With DFT (PBEsol), we obtain for magnesium scandium sulfide (MgSc2S4) [Fd-3m, cubic] (started as Fd-3m) an E − E(I41/amd) of 0.110 meV atom⁻¹.

With DFT (PBE), we obtain for cesium hexafluorobismuthate (CsBiF6) [R-3, rhombohedral] (+1% biaxial strain in the (0001) plane, other dimensions held) a frequency of the lowest Γ-point optical mode (negative values denote imaginary frequencies) of 36.06 cm-1, a mean high-frequency relative permittivity of 2.167, a long-wavelength index of refraction (isotropic average) of 1.472 and a linear birefringence (e-ray index minus o-ray index) of 0.014.

Calculations on Na3Fe3PtO8 [R-3m, rhombohedral] with DFT (PBE) (remark: not the ground state) yield a computed bandgap energy of 0.00 eV.

Calculations on ordered In0.5Ga0.5AlO3 [R3, rhombohedral] (+2% biaxial strain in the (0001) plane, other dimensions held) with DFT (PBE) (remark: doubtful) yield an orientationally averaged effective hole mass (harmonic average) of 3.247 m_0.